Simulation summary

CaMgF4 (0 1 0) surface (No. 15), t_film = 10.8 Å by DFT-HSE06 → surface energy σ 0.48 J/m^2
HfPd4Zn5 (1 0 1) surface (No. 123), t_film = 6.0 Å by DFT-r2SCAN → surface energy σ 1.67 J/m^2
CaMnNiP2 (I-4m2), (100) surface, 7.5 Å film by rMS-RPBEl (remark: doubtful: it includes the strain energy of another functional's geometry) → surface energy σ 1.24 J/m^2
Fe2Sb3 (R-3c), (10-11) surface, 10.4 Å film by HISS (remark: doubtful: it includes the strain energy of another functional's geometry) → surface energy σ 0.11 J/m^2
rutile MoO2 (P42/mnm), (110) surface, 13.9 Å film by SCAN+rVV10 (remark: doubtful: it includes the strain energy of another functional's geometry) → surface energy σ 1.69 J/m^2
Hf2NbC3 (I4/mmm), (001) surface, 20.4 Å film by DFT-PBEsol → surface energy σ 1.91 J/m^2
GaAl2B2As5 (11-20) surface (No. 160), t_film = 7.5 Å by rMS-RPBEl (remark: doubtful: it includes the strain energy of another functional's geometry) → surface energy σ 0.43 J/m^2
Mg4Rh3Cu (1 0 0) surface (No. 139), t_film = 8.7 Å by r2SCAN+rVV10 (remark: doubtful: it includes the strain energy of another functional's geometry) → surface energy σ 1.73 J/m^2
Ti4AuInC2 (11-20) surface (No. 187), t_film = 7.7 Å by WC (remark: doubtful: it includes the strain energy of another functional's geometry) → surface energy σ 2.40 J/m^2
La2NiGa10 (1 0 1) surface (No. 139), t_film = 12.7 Å by DFT-r2SCAN → surface energy σ 0.95 J/m^2
PtCu2 (0 0 1) surface (No. 141), t_film = 22.3 Å by DFT-HSE06 (remark: doubtful: it includes the strain energy of another functional's geometry) → surface energy σ 1.70 J/m^2
Fe5Pt2PdNi2 (1 1 0) surface (No. 123), t_film = 7.4 Å by DFT-HSE06 (remark: doubtful: it includes the strain energy of another functional's geometry) → surface energy σ 1.90 J/m^2
In5PAsSb3 (0 1 0) surface (No. 44), t_film = 6.7 Å by DFT-r2SCAN → surface energy σ 0.52 J/m^2
SrCuGaSi2 (I-4m2), (100) surface, 4.3 Å film by DFT-HSE06 (remark: doubtful: it includes the strain energy of another functional's geometry) → surface energy σ 0.89 J/m^2
Nb2CP MAX phase (11-20) surface, t_film = 4.9 Å by DFT-PBEsol → surface energy σ 2.67 J/m^2
HfCuZn (10-10) surface (No. 189), t_film = 17.5 Å by r2SCAN+SOC (remark: doubtful: it includes the strain energy of another functional's geometry) → surface energy σ 2.36 J/m^2
TaB2 (1 0 0) surface (No. 141), t_film = 6.4 Å by DFT-PBEsol → surface energy σ 2.83 J/m^2
In (0001) surface (No. 176), t_film = 9.8 Å by PET-OMat-S (machine-learned potential) → surface energy σ 0.29 J/m^2; vs experimental value: In (I4/mmm): mean surface energy = 0.6 J/m²
Sc4C2SSe (P-6m2), (11-20) surface, 8.6 Å film by DFT-HSE06 (remark: doubtful: it includes the strain energy of another functional's geometry) → surface energy σ 1.66 J/m^2
Hf2Zr3Rh3 (1 0 0) surface (No. 71), t_film = 5.1 Å by DFT-r2SCAN (remark: doubtful: it includes the strain energy of another functional's geometry) → surface energy σ 2.21 J/m^2
Ti4VPd3 (P4/mmm), (110) surface, 4.1 Å film by DFT (LDA) (remark: doubtful: it includes the strain energy of another functional's geometry) → surface energy σ 2.26 J/m^2
Zr5In3 (Fmmm), (110) surface, 12.7 Å film by DFT-PBEsol → surface energy σ 1.49 J/m^2
NaLi4NBr2 (11-20) surface (No. 166), t_film = 7.6 Å by DFT-PBEsol → surface energy σ 0.32 J/m^2
SrRh2SiGe (1 1 0) surface (No. 129), t_film = 8.5 Å by DFT-PBEsol → surface energy σ 1.23 J/m^2
U3Si (1 0 1) surface (No. 140), t_film = 4.8 Å by DFT-HSE06 (remark: doubtful: it includes the strain energy of another functional's geometry) → surface energy σ 1.67 J/m^2
LiF2H (R-3m), (10-10) surface, 4.3 Å film by vdW-DF2 → surface energy σ 0.68 J/m^2
TmPd2Si2 (1 0 0) surface (No. 139), t_film = 6.1 Å by MACE-MPA-0 (machine-learned potential) → surface energy σ 1.44 J/m^2
Sr2Nb2O7 (1 1 0) surface (No. 12), t_film = 11.2 Å by HSE03 (remark: doubtful: it includes the strain energy of another functional's geometry) → surface energy σ 0.51 J/m^2
ordered Hg0.5Zn0.5Te (1 0 0) surface (No. 31), t_film = 6.6 Å by DFT-r2SCAN → surface energy σ 0.23 J/m^2
CsPbAs (0 1 0) surface (No. 160), t_film = 15.3 Å by DFT-r2SCAN → surface energy σ 0.31 J/m^2
Mn4RhCo3 (1 0 0) surface (No. 139), t_film = 4.0 Å by DFT-HSE06 (remark: doubtful: it includes the strain energy of another functional's geometry) → surface energy σ 1.24 J/m^2
PdPt3Ge2 (0 1 0) surface (No. 26), t_film = 15.2 Å by DFT-PBEsol → surface energy σ 1.34 J/m^2